amorphous SiO2 carrying 2.1 Me3SiO and 2.1 OH per square nanometre, recoil ejection of OH from the surface, whole OH group kicked along the outward surface normal, 1 O–Si bond to the surface, group's O atom 4.09 Å below the topmost atom, 1.45 nm² cell, 0 K | r²SCAN molecular dynamics (remark: not checked against measurements; a learned potential made the glass) | estimated outward kinetic energy of the ejected OH after a recoil of 8.788 eV: 0.51 eV